{"formula": "A7 Sb", "case": "V_Sb⁰ defect, 32-atom cell", "xc": "PBEsol", "electronic density of states near the Fermi level (within about 0.4 eV) [states/eV per atom]": 0.365}
{"formula": "trigonal RuCoCu2(11-20) surface", "sg": "P3m1", "case": "5.1 Å film", "xc": "PBEsol", "total magnetic moment per atom [μB per atom]": 0.45}
{"formula": "TiSnS2Se2", "sg": "Pm", "xc": "PBE+rVV10L", "electronic density of states near the Fermi level (within about 0.2 eV) [states/eV per atom]": 0.264}
{"formula": "orthorhombic CaCl2(010) surface", "sg": "Pnnm", "case": "19.2 Å film", "xc": "r2SCAN", "surface energy γ [J/m^2]": 0.32}